We ran r²SCAN molecular dynamics on one impact of a neutral 5 eV H atom on amorphous SiO2 slab bearing 1.4 free OH groups per square nanometer (incident along the normal, aimed at a point 0.1 Å from the highest Si atom, on a line that passes 1.28 Å from O at the top and 1.96 Å from H 0.1 Å above the top, slab at 0 K) (remark: not checked against measurements; one trajectory, not a mean; a learned potential made the glass) and found that its number of unhealed bond breaks in the slab is 0.00.

We ran r²SCAN molecular dynamics on one impact of a neutral 25 eV Ar atom on p(2×2) buckled-dimer model of the bare Si0.5Ge0.5(100) surface (incident along the normal, on a line that passes 0.80 Å from Ge at the top and 1.81 Å from Ge 1.5 Å below the top, slab at 0 K) (remark: not checked against measurements; a longer run might end differently; one trajectory, not a mean) and found that its number of the slab's bonds left broken (between the atoms that remain, after relaxing) is 4 and its number of new bonds in the slab (between the atoms that remain, after relaxing) is 4.

When one impact of a neutral 14.3 eV Xe atom on clean (111) surface of platinum (projectile launched 45° from the normal, aimed to miss one top-layer platinum atom by 0.88 Å and another by 1.29 Å, 0 K substrate) is calculated with r²SCAN molecular dynamics (remark: not checked against measurements; one trajectory, not a mean), the number of unhealed bond breaks in the slab is 0.00.

When one impact of a neutral 25 eV Ar atom on clean (111) surface of copper (incident along the normal, aimed at a point 0.1 Å from the middle of the widest gap between the top atoms, on a line that passes 1.36 Å from Cu at the top and 1.47 Å from Cu at the top, slab at 0 K) is calculated with r²SCAN molecular dynamics (remark: not checked against measurements; one trajectory, not a mean), the number of unhealed bond breaks in the slab is 0.00.